Relaxed structures from a DFT study of Cd on Al's site at the Al core of the 30° Shockley partial in AlP (F-43m)

They can include metastable forms and reference structures, such as a clean host or a free molecule. Learned potentials proposed many of the starting structures, and made any amorphous part.

The defect in the dipole's cell (Al287CdP288, charge +3), relaxed in r2SCAN:
576
Lattice="20.7067 -18.9869 0.9243 19.6401 18.9869 -0.847 0 0 15.4947" pbc="T T T"
P 12.066 9.072 -0.356
Al 14.318 9.855 -0.253
Al 27.741 9.876 -0.308
P 16.601 5.921 -0.193
P 23.322 5.915 -0.152
Al 18.84 6.703 -0.158
Al 25.54 6.718 -0.202
P 18.815 9.073 -0.186
P 25.518 9.078 -0.224
Al 21.051 9.859 -0.178
P 14.341 12.239 -0.246
P 21.054 12.23 -0.158
Al 16.593 13.022 -0.174
Al 23.285 13.019 -0.183
P 21.159 2.752 -0.064
Al 23.376 3.549 -0.077
Al 16.668 3.554 -0.12
P 16.652 15.402 -0.107
P 23.307 15.388 -0.119
Al 18.911 16.203 -0.075
Al 14.698 0.402 0.047
P 12.535 -0.444 0.128
P 19.062 -0.4 0.064
P 25.759 -0.418 0.093
Al 21.286 0.386 0.064
Al 27.941 0.424 0.129
P 23.702 -3.57 0.214
Al 19.193 -2.767 0.172
Al 12.558 -2.817 0.269
Al 25.936 -2.79 0.266
P 28.292 -6.724 0.388
Al 10.361 -6.073 0.439
P 10.398 -3.751 0.445
P 30.567 -3.492 0.415
Al 30.536 -5.904 0.481
P 8.103 -6.76 0.563
Al 5.883 -2.795 0.669
Al 32.872 -2.798 0.723
P 5.931 -0.414 0.801
Al 3.775 0.426 0.898
P 33.223 -0.466 0.95
P 39.792 -0.406 0.981
Al 37.578 0.4 1.018
P 4.088 2.78 1.141
Al 6.366 3.545 1.215
P 6.419 5.917 1.322
Al 33.356 3.692 1.366
P 33.383 6.033 1.427
Cd 31.11 0.615 1.549
Al 8.681 6.67 1.503
P 9.252 -0.593 1.606
P 11.031 2.711 1.608
P 31.13 3.069 1.6
Al 28.877 6.783 1.615
P 28.872 9.131 1.618
Al 10.94 9.872 1.561
Al 13.271 3.541 1.728
P 13.216 5.912 1.654
P 26.672 5.941 1.73
Al 15.463 6.7 1.729
P 15.448 9.075 1.695
Al 17.693 9.859 1.747
Al 24.399 9.863 1.721
P 24.396 12.228 1.739
P 17.799 2.759 1.84
Al 26.701 3.58 1.802
P 19.967 5.915 1.788
Al 22.196 6.704 1.782
P 22.171 9.072 1.757
P 17.708 12.235 1.764
Al 19.95 13.024 1.786
Al 22.241 16.203 1.843
P 24.504 2.754 1.867
Al 20.03 3.547 1.86
P 20.001 15.399 1.854
P 15.729 -0.398 2.037
P 22.425 -0.411 2.014
Al 11.359 0.383 1.981
Al 17.949 0.395 2.001
Al 24.634 0.389 2.017
P 18.094 -16.217 2.079
Al 20.336 -15.415 2.056
P 20.393 -13.045 2.146
P 20.329 -3.559 2.117
Al 15.855 -2.765 2.137
Al 22.559 -2.779 2.133
P 28.987 -0.461 2.095
Al 22.637 -12.26 2.163
Al 15.972 -12.197 2.198
P 22.653 -9.888 2.198
P 15.955 -9.842 2.235
Al 18.188 -9.069 2.195
Al 24.897 -9.113 2.248
P 18.157 -6.705 2.186
P 24.883 -6.739 2.228
Al 20.39 -5.927 2.176
P 13.637 -3.567 2.228
P 27.083 -3.595 2.228
Al 27.124 -5.967 2.302
Al 13.679 -5.934 2.262
Al 9.225 -2.896 2.296
Al 29.316 -2.791 2.288
P 29.407 -9.925 2.39
Al 11.47 -9.091 2.367
P 11.457 -6.736 2.401
P 31.665 -6.717 2.441
Al 6.982 -5.977 2.51
Al 33.926 -5.968 2.613
P 6.998 -3.615 2.558
Al 7.241 0.393 2.613
P 33.98 -3.585 2.677
Al 36.251 -2.793 2.761
P 2.744 -0.408 2.843
P 36.454 -0.415 2.945
Al 0.538 0.404 2.881
Al 34.274 0.429 2.916
P 7.544 2.713 3.137
P 34.412 2.787 3.254
Al 32.249 6.773 3.386
Al 9.827 3.453 3.481
Al 29.979 3.715 3.532
P 9.819 5.848 3.467
P 12.066 9.068 3.518
P 30 6.048 3.55
Al 12.064 6.678 3.57
P 25.525 9.088 3.65
Al 14.317 9.851 3.623
Al 27.748 9.896 3.567
P 14.341 12.233 3.633
P 14.409 2.752 3.704
P 27.829 2.787 3.743
P 16.595 5.913 3.682
P 23.326 5.919 3.721
Al 18.836 6.7 3.716
Al 25.544 6.725 3.668
P 18.816 9.073 3.688
Al 21.053 9.863 3.695
P 21.066 12.237 3.715
Al 16.592 13.016 3.702
Al 23.301 13.031 3.69
P 21.164 2.755 3.809
Al 16.656 3.542 3.757
Al 23.379 3.553 3.794
P 16.647 15.395 3.769
P 23.356 15.407 3.753
Al 18.9 16.197 3.801
P 19.094 -0.404 3.936
Al 14.542 0.393 3.94
Al 21.306 0.39 3.938
P 21.433 -16.212 3.988
Al 17.007 -15.399 4.03
Al 23.685 -15.417 4.009
Al 19.205 -2.771 4.046
P 12.282 -0.409 4.046
P 25.737 -0.419 3.996
Al 27.912 0.428 3.961
P 17.051 -13.031 4.12
P 23.751 -13.047 4.103
Al 19.289 -12.242 4.092
P 19.294 -9.872 4.129
Al 21.533 -9.091 4.132
P 21.512 -6.72 4.121
Al 17.037 -5.926 4.126
P 16.983 -3.56 4.07
P 23.697 -3.572 4.09
Al 12.494 -2.772 4.148
Al 25.931 -2.792 4.133
Al 26.003 -12.269 4.174
P 26.031 -9.891 4.197
Al 14.834 -9.076 4.184
P 14.809 -6.716 4.183
Al 23.751 -5.946 4.152
P 12.605 -9.869 4.271
Al 28.282 -9.116 4.304
P 28.289 -6.724 4.261
Al 10.306 -5.909 4.322
P 10.259 -3.506 4.334
P 30.549 -3.503 4.27
P 8.096 -6.731 4.438
Al 30.533 -5.915 4.35
Al 5.958 -2.793 4.538
Al 32.83 -2.799 4.591
P 6.222 -0.417 4.629
Al 3.957 0.393 4.747
P 33.074 -0.397 4.834
P 39.753 -0.412 4.867
Al 37.559 0.409 4.9
P 4.119 2.761 5.006
Al 6.385 3.534 5.072
Al 33.37 3.652 5.219
P 6.428 5.91 5.184
Al 31.09 0.646 5.337
P 33.362 5.996 5.303
Al 8.686 6.671 5.37
Al 10.942 9.874 5.434
P 10.988 2.681 5.508
P 31.125 2.934 5.455
P 13.205 5.894 5.531
Al 28.869 6.79 5.493
P 28.869 9.136 5.494
Al 13.248 3.516 5.612
P 26.667 5.945 5.605
Al 15.455 6.69 5.604
P 15.445 9.067 5.57
P 22.169 9.07 5.63
Al 17.691 9.855 5.62
Al 24.397 9.859 5.594
P 17.71 12.232 5.638
P 24.392 12.223 5.617
P 17.803 2.758 5.71
P 24.501 2.757 5.743
Al 20.032 3.547 5.732
Al 26.695 3.585 5.666
P 19.967 5.914 5.66
Al 22.196 6.704 5.654
Al 19.952 13.023 5.657
P 20.005 15.399 5.721
Al 22.245 16.208 5.703
P 15.743 -0.404 5.848
Al 17.958 0.394 5.844
Al 20.332 -15.409 5.932
P 22.415 -0.412 5.904
P 29.13 -0.393 5.938
Al 24.62 0.393 5.906
P 18.088 -16.21 5.954
P 20.392 -13.039 6.021
Al 22.636 -12.248 6.038
P 20.328 -3.561 5.998
Al 15.855 -2.77 5.993
Al 22.557 -2.78 6.01
Al 15.959 -12.218 6.071
P 15.946 -9.858 6.114
P 22.656 -9.877 6.072
Al 18.182 -9.077 6.071
Al 24.902 -9.101 6.124
P 18.152 -6.711 6.066
P 24.896 -6.723 6.103
Al 13.682 -5.94 6.119
Al 20.387 -5.931 6.054
P 13.638 -3.575 6.06
P 27.109 -3.558 6.1
Al 11.241 0.373 6.065
Al 11.47 -9.096 6.206
P 11.458 -6.743 6.205
Al 27.14 -5.946 6.175
Al 29.355 -2.784 6.158
P 29.409 -9.924 6.261
P 31.665 -6.714 6.313
Al 6.977 -5.987 6.398
Al 9.198 -2.891 6.397
Al 33.924 -5.957 6.48
P 6.977 -3.629 6.471
P 33.97 -3.563 6.539
Al 36.249 -2.794 6.632
P 2.766 -0.401 6.651
Al 0.552 0.404 6.717
Al 7.121 0.415 6.7
P 36.415 -0.412 6.812
Al 34.24 0.453 6.821
P 7.507 2.75 7.032
P 9.209 -0.584 7.076
P 34.407 2.798 7.137
P 9.813 5.862 7.343
Al 32.246 6.785 7.259
Al 9.804 3.473 7.368
Al 29.977 3.679 7.416
P 30.01 6.016 7.406
Al 12.062 6.683 7.443
P 12.067 9.073 7.391
Al 27.738 9.878 7.446
Al 25.536 6.719 7.545
P 25.517 9.079 7.525
Al 14.318 9.857 7.493
P 14.341 12.244 7.5
P 14.433 2.755 7.574
P 27.822 2.794 7.614
Al 16.667 3.553 7.627
P 16.601 5.919 7.554
P 23.319 5.917 7.597
Al 18.84 6.703 7.589
P 18.815 9.072 7.561
Al 21.051 9.859 7.569
P 21.055 12.229 7.589
Al 16.596 13.021 7.573
Al 23.286 13.018 7.564
P 16.653 15.402 7.639
P 23.309 15.388 7.628
P 21.158 2.753 7.685
Al 23.374 3.552 7.67
Al 18.912 16.203 7.671
P 19.059 -0.401 7.816
Al 14.697 0.402 7.794
Al 21.281 0.387 7.819
Al 27.96 0.449 7.836
P 21.44 -16.212 7.854
Al 17.011 -15.397 7.907
Al 23.694 -15.417 7.87
P 16.965 -3.554 7.945
Al 19.192 -2.768 7.921
P 12.535 -0.445 7.875
P 25.786 -0.414 7.852
P 17.048 -13.031 7.995
P 23.755 -13.046 7.968
Al 26.009 -12.276 8.041
Al 19.288 -12.241 7.966
P 19.296 -9.873 8.003
Al 21.535 -9.089 8.008
P 21.518 -6.718 7.995
Al 17.026 -5.922 8
Al 23.757 -5.94 8.026
P 23.709 -3.565 7.963
Al 12.558 -2.817 8.017
Al 25.944 -2.788 8.009
P 26.034 -9.894 8.069
P 12.586 -9.847 8.143
Al 14.824 -9.072 8.058
P 14.793 -6.708 8.059
P 28.291 -6.72 8.134
P 30.554 -3.5 8.149
Al 28.283 -9.116 8.177
Al 10.36 -6.073 8.188
Al 30.535 -5.916 8.225
P 10.397 -3.751 8.194
P 8.102 -6.758 8.314
Al 5.884 -2.794 8.416
Al 32.835 -2.8 8.473
P 5.934 -0.413 8.547
Al 3.78 0.427 8.644
P 33.065 -0.398 8.724
P 39.779 -0.404 8.728
Al 37.565 0.406 8.764
P 4.09 2.781 8.888
Al 6.368 3.546 8.962
Al 33.369 3.661 9.105
P 6.421 5.918 9.069
P 33.361 6.001 9.174
Al 31.102 0.646 9.282
P 31.126 2.934 9.344
Al 8.682 6.672 9.25
Al 10.942 9.874 9.308
P 9.253 -0.593 9.351
P 11.032 2.711 9.355
P 13.216 5.913 9.401
Al 28.879 6.769 9.361
P 15.449 9.074 9.44
P 28.874 9.119 9.365
Al 13.271 3.541 9.475
P 19.965 5.915 9.536
P 26.67 5.943 9.478
Al 15.463 6.699 9.476
Al 22.193 6.706 9.531
P 22.169 9.073 9.505
Al 17.694 9.858 9.494
Al 24.397 9.863 9.469
P 17.71 12.234 9.51
P 24.395 12.229 9.488
Al 19.952 13.024 9.532
P 17.798 2.758 9.588
P 24.504 2.755 9.615
Al 20.028 3.548 9.608
Al 26.695 3.585 9.552
P 20.003 15.398 9.599
Al 22.243 16.203 9.588
Al 11.36 0.383 9.728
Al 17.945 0.395 9.75
P 18.091 -16.213 9.827
Al 20.337 -15.411 9.803
P 15.725 -0.399 9.785
P 22.435 -0.41 9.763
P 29.129 -0.394 9.821
Al 24.646 0.392 9.768
P 20.393 -13.042 9.893
Al 22.639 -12.255 9.91
Al 15.96 -12.215 9.945
P 22.658 -9.881 9.946
Al 18.182 -9.076 9.942
P 18.155 -6.71 9.933
Al 20.389 -5.928 9.924
P 20.332 -3.559 9.865
Al 15.853 -2.766 9.884
Al 22.563 -2.778 9.882
P 15.946 -9.857 9.982
Al 24.903 -9.102 9.996
P 24.897 -6.723 9.976
Al 13.678 -5.937 10.009
P 13.636 -3.569 9.975
P 27.112 -3.558 9.977
Al 9.225 -2.896 10.043
Al 29.358 -2.787 10.042
P 29.408 -9.922 10.137
Al 11.47 -9.097 10.113
P 11.456 -6.742 10.148
Al 27.141 -5.946 10.051
P 31.666 -6.713 10.188
Al 6.98 -5.974 10.258
P 6.997 -3.612 10.305
Al 33.926 -5.958 10.354
P 33.974 -3.563 10.415
Al 7.242 0.394 10.36
Al 36.252 -2.793 10.504
P 2.748 -0.408 10.586
Al 0.544 0.406 10.619
P 36.419 -0.409 10.678
Al 34.245 0.458 10.708
P 7.545 2.713 10.884
P 34.407 2.805 11.017
Al 32.251 6.765 11.14
Al 9.828 3.453 11.228
P 9.82 5.848 11.214
Al 29.977 3.674 11.312
P 30.011 6.009 11.282
Al 12.064 6.679 11.317
P 12.066 9.07 11.266
Al 27.745 9.897 11.309
P 16.594 5.913 11.429
Al 25.541 6.725 11.419
P 18.815 9.074 11.436
P 25.524 9.088 11.397
Al 14.318 9.852 11.366
Al 21.052 9.864 11.444
P 14.342 12.234 11.37
Al 16.593 13.017 11.446
Al 23.3 13.032 11.438
P 14.408 2.752 11.451
P 27.822 2.789 11.494
Al 16.655 3.542 11.505
Al 23.379 3.555 11.543
P 23.324 5.92 11.468
Al 18.835 6.701 11.464
P 21.065 12.238 11.463
P 16.649 15.396 11.511
P 23.355 15.408 11.501
Al 18.902 16.198 11.543
P 21.164 2.755 11.555
P 21.435 -16.21 11.733
P 19.093 -0.404 11.681
P 25.784 -0.414 11.728
Al 14.541 0.392 11.688
Al 21.305 0.39 11.682
Al 27.961 0.444 11.73
Al 17.013 -15.393 11.781
Al 23.687 -15.415 11.755
P 23.753 -13.044 11.849
Al 19.289 -12.239 11.839
P 16.982 -3.562 11.816
P 23.708 -3.565 11.837
Al 19.205 -2.771 11.793
P 12.281 -0.409 11.794
P 17.047 -13.027 11.869
Al 26.004 -12.266 11.921
P 19.294 -9.87 11.876
P 26.033 -9.887 11.944
Al 14.833 -9.081 11.932
Al 21.535 -9.088 11.88
P 14.808 -6.72 11.929
P 21.516 -6.716 11.868
Al 17.036 -5.928 11.872
Al 23.757 -5.941 11.901
Al 12.493 -2.772 11.895
Al 25.945 -2.788 11.889
P 12.603 -9.877 12.017
P 28.292 -6.717 12.01
P 30.558 -3.497 12.028
Al 28.283 -9.112 12.051
Al 10.306 -5.91 12.068
Al 30.538 -5.914 12.101
P 10.258 -3.507 12.081
P 8.095 -6.73 12.183
Al 5.957 -2.791 12.286
Al 32.841 -2.796 12.352
P 6.222 -0.416 12.376
Al 3.958 0.393 12.492
P 33.071 -0.395 12.605
P 39.76 -0.412 12.598
Al 37.569 0.413 12.628
P 4.119 2.762 12.753
Al 6.385 3.534 12.819
P 6.428 5.91 12.931
Al 33.37 3.66 12.997
P 33.362 6.003 13.061
Al 8.685 6.671 13.117
Al 31.119 0.649 13.224
P 31.127 2.939 13.236
Al 28.87 6.788 13.225
P 28.869 9.134 13.227
Al 10.941 9.875 13.182
P 10.987 2.681 13.255
P 13.205 5.894 13.279
P 26.669 5.94 13.35
P 15.444 9.069 13.315
Al 24.397 9.86 13.341
Al 13.247 3.517 13.359
Al 26.698 3.58 13.437
P 19.967 5.915 13.408
Al 15.455 6.691 13.351
Al 22.196 6.704 13.403
P 22.169 9.071 13.378
Al 17.69 9.857 13.368
P 17.707 12.234 13.384
P 24.391 12.223 13.365
Al 19.95 13.025 13.404
Al 22.244 16.208 13.45
P 17.803 2.759 13.457
P 24.502 2.755 13.488
Al 20.032 3.548 13.479
P 20.003 15.4 13.468
P 15.743 -0.404 13.595
P 22.422 -0.411 13.638
Al 17.958 0.395 13.59
Al 24.63 0.391 13.64
P 18.09 -16.207 13.701
Al 20.333 -15.407 13.678
P 20.329 -3.56 13.743
Al 15.855 -2.77 13.74
P 29.129 -0.393 13.706
P 20.394 -13.038 13.767
Al 15.96 -12.215 13.825
Al 22.637 -12.247 13.785
P 22.657 -9.876 13.819
Al 18.182 -9.076 13.819
P 18.153 -6.709 13.812
Al 20.388 -5.93 13.8
P 13.638 -3.575 13.806
Al 22.559 -2.78 13.756
Al 11.24 0.373 13.813
P 15.946 -9.855 13.863
Al 24.903 -9.1 13.871
P 24.898 -6.722 13.851
Al 13.682 -5.94 13.865
Al 27.142 -5.944 13.927
P 27.115 -3.557 13.854
Al 29.364 -2.783 13.927
P 29.409 -9.924 14.007
Al 11.47 -9.096 13.952
P 11.458 -6.744 13.95
P 31.665 -6.714 14.064
Al 6.977 -5.987 14.144
Al 9.197 -2.891 14.145
Al 33.928 -5.966 14.223
P 6.976 -3.629 14.218
P 33.984 -3.584 14.279
Al 36.255 -2.791 14.377
P 2.765 -0.4 14.395
Al 7.119 0.415 14.449
P 36.465 -0.413 14.537
Al 0.551 0.405 14.459
Al 34.294 0.44 14.586
P 9.208 -0.584 14.825
P 7.506 2.749 14.78
P 34.412 2.797 14.899
Al 32.243 6.796 15.016
Al 9.803 3.473 15.116
P 9.812 5.862 15.09
P 29.999 6.052 15.141
Al 29.976 3.718 15.201
Al 12.061 6.682 15.191
P 14.433 2.755 15.321
P 27.83 2.781 15.368
P 21.44 -16.213 15.599
Al 23.693 -15.418 15.616
Al 17.008 -15.396 15.658
P 17.054 -13.029 15.744
P 23.755 -13.048 15.714
Al 19.291 -12.241 15.713
P 21.515 -6.72 15.742
Al 17.027 -5.92 15.747
P 16.965 -3.552 15.691
Al 26.009 -12.277 15.788
P 19.297 -9.872 15.75
P 26.034 -9.896 15.816
Al 14.825 -9.066 15.807
Al 21.535 -9.091 15.754
P 14.795 -6.703 15.806
Al 23.754 -5.944 15.773
P 12.587 -9.836 15.891
Al 28.284 -9.117 15.923
